Crystal & Symmetry & Functional & Result \\
\hline
Pd-Cu-Al compound Pd4CuAl & Cmmm, no. 65 & r2SCAN & resistivity times mean free path along worst axis 13.8 ×10⁻¹⁶ Ω m² \\
C11H19ClNNbOSi & P-1, no. 2 & r2SCAN+rVV10 & formation energy -0.32 eV per atom \\